Within r2SCAN molecular dynamics, a recoiling Ga atom in cubic gallium(III) phosphide in F-43m (primary knock-on atom with 4 bonds to P, initial velocity along [0.34 0.92 -1], 49° from head-on with a bonded neighbor, aimed 1.0 Å wide of the Ga atom 3.7 Å ahead, 144-atom system at 0 K) is found to have a largest single-atom E_kin excluding the struck atom, following a recoil of 6.91 eV of 1.5 eV, a largest single-atom E_kin excluding the struck atom, following a recoil of 8.29 eV of 1.9 eV, a largest single-atom E_kin excluding the struck atom, following a recoil of 9.95 eV of 2.3 eV, a largest single-atom E_kin excluding the struck atom, following a recoil of 10.9 eV of 2.7 eV and a largest single-atom E_kin excluding the struck atom, following a recoil of 11.9 eV of 0.9 eV.
A recoiling Al atom in aluminium fluoride (α-AlF3, coordination 6 (F), 176-atom cell at 0 K, knock-on direction ≈3° from [0001] and 52° from the nearest bonded neighbour, miss distance 1.4 Å to the F atom 1.1 Å ahead) was studied in r2SCAN molecular dynamics, where its largest single-atom E_kin excluding the struck atom, following a recoil of 8.29 eV equals 0.6 eV, its largest single-atom E_kin excluding the struck atom, following a recoil of 9.09 eV equals 0.6 eV, its largest single-atom E_kin excluding the struck atom, following a recoil of 9.95 eV equals 0.6 eV and its largest single-atom E_kin excluding the struck atom, following a recoil of 11.9 eV equals 0.7 eV.
Within r2SCAN molecular dynamics, a recoiling Si atom in silicon dioxide (α-quartz prototype, PKA CN = 4 (O), N = 180 atoms, T = 0 K, v0 along [0.27 -1 0.73 -0.64], 49° to a PKA→neighbor bond, impact parameter b = 1.2 Å for O 3.3 Å downrange) is found to have a largest single-atom E_kin excluding the struck atom, following a recoil of 32.6 eV of 2.5 eV, a largest single-atom E_kin excluding the struck atom, following a recoil of 35.7 eV of 2.1 eV, a largest single-atom E_kin excluding the struck atom, following a recoil of 42.8 eV of 3.1 eV, a largest single-atom E_kin excluding the struck atom, following a recoil of 51.4 eV of 4.1 eV, a largest single-atom E_kin excluding the struck atom, following a recoil of 56.3 eV of 3.8 eV and a largest single-atom E_kin excluding the struck atom, following a recoil of 61.6 eV of 4.2 eV.
Within r2SCAN molecular dynamics, a recoiling Si atom in hexagonal silicon carbide in P63mc (4H polytype, PKA on one of the polytype's inequivalent sites, bonded to 4 C, 192-atom supercell at 0 K, recoil about 3° from [11-20] and 37° from a bond to a neighbour, impact parameter 0.2 Å with the Si atom 3.1 Å ahead) is found to have a largest single-atom E_kin excluding the struck atom, following a recoil of 35.7 eV of 8.4 eV, a largest single-atom E_kin excluding the struck atom, following a recoil of 42.8 eV of 11.5 eV, a largest single-atom E_kin excluding the struck atom, following a recoil of 51.4 eV of 15.5 eV, a largest single-atom E_kin excluding the struck atom, following a recoil of 56.3 eV of 18.2 eV and a largest single-atom E_kin excluding the struck atom, following a recoil of 61.6 eV of 20.9 eV.
A recoiling P atom in cubic indium(III) phosphide in F-43m (4-fold coordinated by In, 144 atoms in the cell, 0 K, knock-on direction ≈3° from [-1-1-1] and 3° from an outward bond vector, In atom 2.5 Å ahead and 0.1 Å off that line) was studied in r2SCAN molecular dynamics (remark: may be off, as a trajectory didn't conserve energy well), where its largest single-atom E_kin excluding the struck atom, following a recoil of 17.2 eV equals 8.6 eV.